Simulation summary

According to HSE06 on r2SCAN geometries, an O atom (bonded to 2 In, 1 Ga and 1 Zn; 2.75 Å from the defect) at an O vacancy holding one H (charge +1; as H on metal; the missing O was bonded to 2 In and 1 Ga; nearest metals Ga at 1.9 Å, In at 2.1 Å, In at 2.7 Å, In at 3.5 Å and In at 3.6 Å) in amorphous InGaZnO4 (remark: such values missed their lab check; a learned potential made the glass) has a ¹⁷O quadrupole coupling constant (C_Q) of 2.58 MHz.